DFT results

[ωB97M-V/SMD//B3LYP-D4] the aqueous cleavage of the Si-O bond of Si(OH)3-OH by NH3, 3 further explicit waters, etchant at 1 mol/L, an alternative to the lowest path found, associative path (remark: this method missed its lab check): largest free energy barrier at 25 °C measured from the reactants or any preceding minimum = 113.4 kJ/mol
[r2SCAN-D4//ωB97X-D3(BJ)] gas-phase dissociative electron attachment e⁻ + Ru(allyl)(CO) → Ru(CO) + allyl⁻ (remark: not checked against measurements): thermochemical onset at 0 K = 2.45 eV
[ωB97M-V/SMD//B3LYP-D4] aqueous cleavage of the B-N bond of B(OH)2-NHBH2 (a cluster model of boron nitride) by HF with H3O⁺, 3 further explicit waters, etchant at 1 mol/L, its parts already together, associative path (remark: this method missed its lab check): ΔE_elec of the reactant complex vs. separated reactants = -35.6 kJ/mol, electronic energy of the first transition structure (B–F formation accompanied by H transfer) measured from the reactants at infinite separation = 0.2 kJ/mol, first-intermediate (adduct) electronic energy relative to the free reactants = -19.2 kJ/mol, TS2 electronic energy (H transfer, vs. free reactants) = -18.6 kJ/mol, electronic energy of the addition intermediate Int2 relative to the separated-reactant asymptote = -48.3 kJ/mol, relative electronic energy of TS3 (H transfer, separated reactants set to zero) = -3.8 kJ/mol
[harmonic transition-state theory on optB88-vdW//rev-vdW-DF2] the reaction ring-C6* → chain-C6* on Rh(111), chain-C6: a chain of bare carbon atoms, ring-C6: a ring of bare carbon atoms (remark: the same calculation in rev-vdW-DF2 missed its lab check on barriers): log10(k1/s⁻¹), forward step, T = 200 °C = 2.0, log10(k1/s⁻¹), forward step, T = 300 °C = 4.1, log10(k1/s⁻¹), forward step, T = 400 °C = 5.6, log10 of the reverse rate constant in s⁻¹ at 300 °C = -1.9
[rev-vdW-DF2] HfSi(201) slab in Pnma, outer planes as cut: HfSi/Hf/Hf/HfSi at depths of 0.0/0.6/0.7/1.3 Å, axes: 6.9 × 3.8 × 5.2 Å (remark: not checked against measurements): work function φ = 4.2 eV
[r2SCAN on r2SCAN+rVV10 geometries] amorphous HfO2 with 6.7 OH per nm², C atom (bonded to 3 H and C) of intact adsorbed EtOH, coverage 0.84 per nm² (remark: one small patch, and a learned potential made the glass): Q_Bader of C (ground state) = -0.01 e, C Bader charge (core-hole state, incl. hole charge) = -1.12 e, adsorbate's uptake of Bader electrons in response to core ionisation (overstates the charge transfer) = 0.09
[r2SCAN with half a core hole] In2O3 in the amorphous state, O atom (neighbours In at 2.04 Å (which has 4 O), In at 2.09 Å (5 O), In at 2.14 Å (4 O)), defect-free, quenched sample 3, 1 eV broadening, energy scale calibrated to ZnO's measured peak (remark: such values missed their lab check; a learned potential made the glass): oxygen K-edge XAS onset (0.25 Mb cross-section threshold) = 530.98 eV, centre of gravity of the oxygen K-edge X-ray absorption spectrum over 528–548 eV = 538.08 eV, O K-edge NEXAFS peak position (1st of 5) = 532.6 eV, photon energy of O K-edge absorption peak 2 of 5 = 535.3 eV, energy of the 3rd of 5 absorption maxima at the oxygen K edge = 536.6 eV, E_peak (O K-edge XAS, peak 4 of 5) = 538.8 eV
[ωB97X-D3(BJ)] the gas-phase reaction SiCl3(CH2CH2CH3) + Si(O)(OSiH3)3 → SiCl3(CH2CHCH3) + Si(OH)(OSiH3)3, second reactant: a molecular model of a non-bridging oxygen, which is an Si-O radical; surface modeled: silica: internuclear separation of the reacting C–H bond in the first reactant = 1.10 Å, Mayer bond order in reactant 1 of the C–H bond involved in the reaction = 0.95, first-reactant Hirshfeld net charge on the reacting C = -0.07 e
[a collision-limit estimate on PBE0-D3(BJ)] the gas-phase reaction SiF4(NH2Me) → SiF4 + MeNH2 (remark: not checked against measurements): log10 of an upper bound on the high-pressure rate constant in s⁻¹ at 200 °C = 12.2
[PBEsol (partly with r2SCAN force constants) + T-matrix and Boltzmann transport] β-N4Si3, point defect As_{N}, 6h N site, charge +2, As relaxed off the site, like an interstitial beside a vacancy, no free-carrier scattering, 1e20 defects/cm³, averaged over directions (remark: the same calculation in r2SCAN missed its lab check on dopants that give free carriers; the defect's scattering is probably a little low; this method makes the pure crystal's conductivity far too high; a defect's relative effect may be much too large): reduction in lattice thermal conductivity at room temperature = 71 %
[transition-state theory on optB88-vdW//r2SCAN+rVV10] clean (0001) facet of Ru, tetrakis(dimethylamido)hafnium adsorbed on a full inhibitor layer of methanesulfonic acid (bound by MeSO3H → CH3SO3* + ½ H2; 5.7 per nm²), 1.57 nm² cell (remark: not checked against measurements; with estimated vibrations): log10 of the first-order rate constant for molecular desorption in s⁻¹ at 150 °C = 10.2, log10 of the first-order rate constant for molecular desorption in s⁻¹ at 250 °C = 11.9, log10 of the first-order rate constant for molecular desorption in s⁻¹ at 350 °C = 13.0
[DD-PBE0 on HSE06 geometries] monoclinic Ga2O3, N_{O}–H_{i} pair, charge +1, spin 1/2, on the O site with 3 Ga at a mean 1.87 Å, about C1 symmetry, nucleus: Ga with 4 O at 1.81 to 1.88 Å, 3.4 Å from the atom with the most spin (remark: this charge is never the stable one): ⁶⁹Ga quadrupolar coupling constant CQ = -24.0 MHz, Voronoi spin population of the atom = -0.001 electrons
[RPBE on rescaled rev-vdW-DF2 geometries] atomic O on the Ru/Si-terminated CsCl-type RuSi(110) surface, 1.4 O atoms/nm², most stable site (remark: the same calculation in rev-vdW-DF2 missed its lab check on pure metals): adsorption energy of O relative to H2O(g) − H2(g) (negative = exothermic) = 0.19 eV
[r2SCAN] a-InGaZnO4 (cooling rate 3 K/ps), Ga atom (bonded to 5 O; 3.17 Å from the defect) at an O vacancy holding one H (charge +1; as H on metal; the missing O was bonded to 3 In and 1 Zn; nearest metals In at 2.1 Å, In at 2.1 Å, In at 2.5 Å, Zn at 2.7 Å and Ga at 3.1 Å) (remark: not checked against measurements; a learned potential made the glass; without the cell's charged background, about 0.2 eV higher per unit of positive charge; with the core hole its sign may differ): initial-state Ga 1s core-level binding energy shift relative to the Ga average in the defect-free film = 0.07 eV, initial-state Ga 1s core-level shift (CLS) from the same atom's binding energy in the pristine structure = 0.09 eV
[rev-vdW-DF2] WOF4 on clean Cu(111), coverage 1.14 per nm², intact (remark: the same calculation in r2SCAN+rVV10 missed its lab check): adsorption energy (negative if bound) = -0.35 eV
[r2SCAN on r2SCAN+rVV10 geometries] NiSi(010) (clean surface, Pnma indexing, b = shortest axis), N atom (bonded to C and N, and to Si of the surface) of intact adsorbed benzotriazole, coverage 0.89 per nm² (remark: the thin slab distorts; the surface is metastable, as it has a lower form): Q_Bader of N (ground state) = -1.10 e, N Bader charge (core-hole state, incl. hole charge) = -1.04 e, adsorbate's uptake of Bader electrons in response to core ionisation (overstates the charge transfer) = 0.60
[rev-vdW-DF2] clean TiN(100) surface, ordered monolayer of the phosphonic acid C10H6F17O3P (R-PO(OH)2 → RPO3H* + ½ H2, R = 1H,1H,2H,2H-perfluorodecyl), 3.74 molecules per nm², 2 per cell (remark: this kind of calculation missed its lab check): film thickness from the topmost atom of the uncoated substrate to the topmost atom of the monolayer, ignoring hydrogen = 16.4 Å
[DD-r2SCAN] 4H-CSi, B_{Si}–Va_{Si} pair, in the lowest form on its migration path (remark: a rival form or path lies close; the supercell may bias an open shell's anisotropy; not checked against measurements): algebraically smallest eigenvalue of Pij, the elastic dipole tensor, in the 0 charge state (positive if the crystal expands) = -36.8 eV, intermediate principal elastic dipole component, charge 0 (sign convention: positive = expansive) = -15.1 eV, P1 in the 0 charge state (elastic dipole principal values ordered P1 ≥ P2 ≥ P3, positive for dilatation of the crystal) = -6.9 eV
[scalar-relativistic CCSD(T)] isolated neutral Al–Fe diatomic system, lowest electronic state found, relative to the separate atoms (remark: not checked against measurements): interaction potential at an internuclear distance of 0.15 Å = 11428.8 eV, interaction potential at an internuclear distance of 0.2 Å = 6528.7 eV, interaction potential at an internuclear distance of 0.25 Å = 4157.2 eV, interaction potential at an internuclear distance of 0.3 Å = 2762.9 eV, interaction potential at an internuclear distance of 0.35 Å = 1859.7 eV, interaction potential at an internuclear distance of 0.4 Å = 1292.1 eV
[PBE0-D3(BJ)//ωB97X-D3(BJ)] reaction FeH2(CO)2(g) + e⁻ → FeH2(CO)(g) + CO⁺(g) + 2e⁻ (remark: not checked against measurements; a ground state's spin is unsure): thermochemical onset at 0 K = 15.53 eV
[optB88-vdW//rev-vdW-DF2] CH2CH2CHC on Ir(211) (remark: the same calculation in rev-vdW-DF2 missed its lab check): E_form using CH4 gas and H2 gas as references = 2.75 eV
[r2SCAN] Si vacancy on the Sc/Si-terminated (010) surface of CrB-type ScSi, ideal cut, lowest-energy termination (remark: not checked against measurements; uses lower magnetic states in which it wasn't relaxed): effective attempt frequency ν* (Vineyard) for migration along [001] = 270 THz, modulus of the imaginary normal-mode frequency at the saddle-point configuration, jump along [001] = 4.4 THz
[transition-state theory on rev-vdW-DF2//r2SCAN+rVV10] amorphous Al2O3 with 7.2 OH per 100 Å² of surface, reaction Mo(CO)6 → Mo(CO)5* + CO at a full inhibitor layer of 1,3-dimethylimidazol-2-ylidene (bound by IMe → IMe*; 0.9 per nm²), 1.11 nm² cell, gas at 10 Pa (remark: not checked against measurements; one patch of a glass that a learned potential made; the slab has a lower form; with estimated vibrations): Arrhenius Ea of the reaction from the adsorbed state at 250 °C = 1.08 eV, log10 of the first-order rate constant for reaction of the adsorbed species, in s⁻¹, at 250 °C = 2.2, log10 of the reverse rate constant in s⁻¹ at 250 °C = 7.0, log10 of the probability of reaction per gas-surface collision at 250 °C = -8.7
[r2SCAN + a Boltzmann size-effect model] GeNi2Sr in P6_3/mmc, (11-20) top surface, current in that plane and perpendicular to [1-100], single crystal with fully diffuse surfaces (remark: not checked against measurements; its bulk resistivity comes from a calculation that missed its lab check): electrical resistivity as a 5 nm thin film at 295 K = 251 μΩ-cm, electrical resistivity as a 10 nm thin film at 295 K = 172 μΩ-cm, electrical resistivity as a 20 nm thin film at 295 K = 131 μΩ-cm
[r2SCAN] magnesium- and zirconium-codoped wurtzite Al0.75Sc0.25N, with 2.08% and 2.08% of cation sites occupied, respectively, stress-free, one quasi-random Al34Sc12ZrMgN48 cell (remark: the same calculation in r2SCAN+rVV10 missed its lab check): kt² = 15.2 %
[rev-vdW-DF2] cyclo[CH2CH2CH2CH2CH2]* → cyclo[CH2CH2CH2CH2CH]* + H* on the Al-terminated (100) surface of RuAl (remark: this method missed its lab check): intrinsic activation energy of the surface step, from the adsorbed reactant = 1.23 eV, ETS relative to the gas-phase reactant = 0.82 eV
[transition-state theory on ωB97M-V//r2SCAN+rVV10] amorphous MoO3 with 4.1 × 10¹⁴ OH/cm² (model of Mo native oxide), reaction C3H9OSi* + H* → C3H10OSi at a full inhibitor layer of (dimethylamino)trimethylsilane (bound by SiMe3(NMe2) + H* → SiC3H9* + C2H7N; 2.7 per nm²), 1.46 nm² cell (remark: r2SCAN+rVV10 missed its lab check on layers' densities and losses; an approximate top, which may be no true saddle; one patch of a glass that a learned potential made; the loss may only thin the layer; with estimated vibrations): lg(r_net / s⁻¹) per site, competing pathways excluded, T = 150 °C = -0.5, lg(r_net / s⁻¹) per site, competing pathways excluded, T = 250 °C = 2.2, lg(r_net / s⁻¹) per site, competing pathways excluded, T = 350 °C = 4.0, lg(r_net / s⁻¹) per site, competing pathways excluded, T = 450 °C = 5.3
[ωB97M-V//ωB97X-D3(BJ)] gas-phase bond cleavage in InBrI⁻ yielding InI + Br⁻ (remark: not checked against measurements): dissociation energy at 0 K = 1.56 eV
[ωB97X-D3(BJ)] gaseous ZnH(OMe)⁺, doublet, cation of: hydrido(methoxo)zinc: Hirshfeld partial charge on zinc = 0.69 e, Hirshfeld charge of the lone H atom attached to the central Zn atom = -0.05 e, Hirshfeld charge on the methoxy ligand = 0.36 e, Hirshfeld atomic spin population of zinc = 0.03, integrated spin density on the monoatomic H ligand of the central Zn (Hirshfeld partitioning) = 0.00, integrated spin density on the MeO moiety (Hirshfeld partitioning) = 0.98
[rev-vdW-DF2] NH2 overlayer on Mo(111), 1.2 nm² cell: Φ(θ = 13.3 nm⁻²) = 2.96 eV, Bader net charge per adsorbed species (mean) at 13.3/nm² = -0.51 e, Φ(θ = 17.5 nm⁻²) = 3.29 eV, Bader net charge per adsorbed species (mean) at 17.5/nm² = -0.49 e
[HSE06 on r2SCAN geometries] non-crystalline In-Zn oxide of metal composition In:Zn = 1:5, O atom (bonded to 4 Zn; 3.21 Å from the defect) (the lower in coupling of 2 such) at an O vacancy (charge 0; the missing O was bonded to 4 Zn; nearest metals Zn at 1.7 Å, Zn at 1.9 Å, Zn at 2.1 Å, Zn at 2.8 Å and Zn at 2.9 Å) (remark: such values missed their lab check; a learned potential made the glass; it may ionize in a larger cell; the sign means little, as η is near 1): ¹⁷O quadrupole coupling constant (C_Q) = 1.98 MHz
[ωB97M-V//ωB97X-D3(BJ)] gaseous Ni(MeCp)(allyl), name: (allyl)(methylcyclopentadienyl)nickel (remark: not checked against measurements): adiabatic IE with rearrangement upon ionization = 6.60 eV, EA (adiabatic) = 0.44 eV